{"compound": "layered hexagonal ZnO co-doped with 25 cat% Li and 25 cat% Ga, held flat", "system": "no applied stress, one SQS realization with cell contents Zn24Li12Ga12O48", "method": "r2SCAN+rVV10", "remark": "not checked against measurements", "energy relative to the wurtzite phase [meV per formula unit]": 68.3}
{"compound": "layered hexagonal (held flat) AlN with Li on 8.33% of the cation sites and V on 8.33% of the cation sites", "system": "stress-free, one quasi-random Al40Li4V4N48 cell", "method": "HSE06 on r2SCAN+rVV10 geometries", "remark": "not checked against measurements; a structure wasn't relaxed in its final electronic state; a structure has almost no gap, so the k-mesh may be too coarse", "energy relative to the wurtzite phase [meV per formula unit]": 76.6}
{"compound": "layered hexagonal AlN co-doped with 4.17 cat% Sr and 4.17 cat% Ti, held flat", "system": "no applied stress, one SQS realization with cell contents Al44Sr2Ti2N48", "method": "HSE06 on r2SCAN+rVV10 geometries", "remark": "not checked against measurements", "energy relative to the wurtzite phase [meV per formula unit]": 234.2}
{"compound": "magnesium and tungsten co-doped zinc blende GaN, 25 at.% Mg and 8.33 at.% W on the cation sublattice", "system": "no applied stress, one SQS realization with cell contents Ga32Mg12W4N48", "method": "PBEsol", "remark": "not checked against measurements", "energy relative to the wurtzite phase [meV per formula unit]": -22.5}
{"compound": "indium and lanthanum co-doped zinc blende AlN, 4.17 at.% In and 4.17 at.% La on the cation sublattice", "system": "no applied stress, one SQS realization with cell contents Al44In2La2N48", "method": "LDA", "remark": "not checked against measurements", "energy relative to the wurtzite phase [meV per formula unit]": 38.6}
{"compound": "magnesium and titanium co-doped zinc blende Al0.75Sc0.25N, 8.33 at.% Mg and 8.33 at.% Ti on the cation sublattice", "system": "no applied stress, one SQS realization with cell contents Al28Sc12Ti4Mg4N48", "method": "r2SCAN", "remark": "not checked against measurements", "energy relative to the wurtzite phase [meV per formula unit]": 114.2}
{"compound": "rock salt GaN with Be on 4.17% of the cation sites and Ge on 4.17% of the cation sites", "system": "stress-free, one quasi-random Ga44Be2Ge2N48 cell", "method": "PBEsol", "remark": "the same calculation in r2SCAN+rVV10 missed its lab check", "energy relative to the wurtzite phase [meV per formula unit]": 851.3}
{"compound": "Al0.67Sc0.33N in the layered hexagonal phase constrained to stay flat, with As replacing 8.33% of the anions", "system": "no applied stress, one SQS realization with cell contents Al32Sc16N44As4", "method": "LDA", "remark": "not checked against measurements", "energy relative to the wurtzite phase [meV per formula unit]": 156.2}
{"compound": "In-substituted Zn0.67Mg0.33O in the rocksalt structure (cation-site occupancy: 8.33% In, 4.17% compensating vacancies)", "system": "no applied stress, one SQS realization with cell contents Zn26Mg16In4O48", "method": "r2SCAN", "remark": "the same calculation in r2SCAN+rVV10 missed its lab check", "energy relative to the wurtzite phase [meV per formula unit]": -2.1}
{"compound": "zinc blende GaN with P on 2.08% of the anion sites", "system": "stress-free, Ga48PN47 cell", "method": "HSE06 on r2SCAN+rVV10 geometries", "remark": "not checked against measurements", "energy relative to the wurtzite phase [meV per formula unit]": 16.2}
{"compound": "layered hexagonal (held flat) AlN with Y on 8.33% of the cation sites, with the dopants filling adjacent basal planes in turn", "system": "stress-free, Al44Y4N48 cell", "method": "HSE06 on r2SCAN+rVV10 geometries", "remark": "not checked against measurements", "energy relative to the wurtzite phase [meV per formula unit]": 218.0}
{"compound": "layered hexagonal GaN co-doped with 4.17 cat% Be and 4.17 cat% Hf, held flat", "system": "no applied stress, one SQS realization with cell contents Ga44Be2Hf2N48", "method": "r2SCAN", "remark": "not checked against measurements", "energy relative to the wurtzite phase [meV per formula unit]": 436.1}
{"compound": "layered hexagonal ZnO co-doped with 4.17 cat% Li and 4.17 cat% Al, held flat", "system": "no applied stress, one SQS realization with cell contents Zn44Li2Al2O48", "method": "r2SCAN+rVV10", "remark": "not checked against measurements", "energy relative to the wurtzite phase [meV per formula unit]": 96.3}
{"compound": "zinc and zirconium co-doped zinc blende Al0.75Sc0.25N, 8.33 at.% Zn and 8.33 at.% Zr on the cation sublattice", "system": "no applied stress, one SQS realization with cell contents Al28Sc12Zr4Zn4N48", "method": "r2SCAN+rVV10", "remark": "not checked against measurements", "energy relative to the wurtzite phase [meV per formula unit]": 103.4}
{"compound": "rock salt Al0.75Sc0.25N with Mg on 4.17% of the cation sites and Hf on 4.17% of the cation sites", "system": "stress-free, one quasi-random Al32Sc12Hf2Mg2N48 cell", "method": "PBEsol", "remark": "the same calculation in r2SCAN+rVV10 missed its lab check", "energy relative to the wurtzite phase [meV per formula unit]": 43.1}
{"compound": "layered hexagonal GaN co-doped with 16.7 cat% Be and 16.7 cat% Hf, held flat", "system": "no applied stress, one SQS realization with cell contents Ga32Be8Hf8N48", "method": "r2SCAN+rVV10", "remark": "not checked against measurements", "energy relative to the wurtzite phase [meV per formula unit]": 295.0}
{"compound": "zinc blende GaN with Nd on 25% of the cation sites", "system": "stress-free, one quasi-random Ga36Nd12N48 cell", "method": "r2SCAN+rVV10", "remark": "not checked against measurements", "energy relative to the wurtzite phase [meV per formula unit]": 73.4}
{"compound": "layered hexagonal AlN co-doped with 4.17 cat% Li and 8.33 cat% Hf, held flat", "system": "no applied stress, one SQS realization with cell contents Al42Hf4Li2N48", "method": "PBEsol", "remark": "not checked against measurements", "energy relative to the wurtzite phase [meV per formula unit]": 121.1}
{"compound": "lithium and titanium co-doped zinc blende GaN, 2.08 at.% Li and 4.17 at.% Ti on the cation sublattice", "system": "no applied stress, one SQS realization with cell contents Ga45Ti2LiN48", "method": "r2SCAN", "remark": "not checked against measurements", "energy relative to the wurtzite phase [meV per formula unit]": 22.3}
{"compound": "zinc blende Al0.75Sc0.25N with Zn on 2.08% of the cation sites and Hf on 2.08% of the cation sites", "system": "stress-free, one quasi-random Al34Sc12HfZnN48 cell", "method": "r2SCAN+rVV10", "remark": "not checked against measurements", "energy relative to the wurtzite phase [meV per formula unit]": 106.0}
{"compound": "NaCl-type AlN with Sb substituting 4.17% of the cations", "system": "no applied stress, one SQS realization with cell contents Al46Sb2N48", "method": "r2SCAN+rVV10", "remark": "this method missed its lab check", "energy relative to the wurtzite phase [meV per formula unit]": 401.7}
{"compound": "(Li, Nb)-codoped GaN in the rocksalt structure (4.17% and 4.17% of cation sites, respectively)", "system": "no applied stress, one SQS realization with cell contents Ga44Li2Nb2N48", "method": "LDA", "remark": "the same calculation in r2SCAN+rVV10 missed its lab check", "energy relative to the wurtzite phase [meV per formula unit]": 718.9}
{"compound": "rock salt AlN with Zn on 16.7% of the cation sites and Ge on 16.7% of the cation sites", "system": "stress-free, one quasi-random Al32Zn8Ge8N48 cell", "method": "HSE06 on r2SCAN+rVV10 geometries", "remark": "the same calculation in r2SCAN+rVV10 missed its lab check", "energy relative to the wurtzite phase [meV per formula unit]": 501.2}
{"compound": "zinc blende ZnO with Co on 8.33% of the cation sites", "system": "stress-free, one quasi-random Zn44Co4O48 cell", "method": "PBEsol", "remark": "not checked against measurements; a structure has almost no gap, so the k-mesh may be too coarse; an electronic state is unsure", "energy relative to the wurtzite phase [meV per formula unit]": 10.4}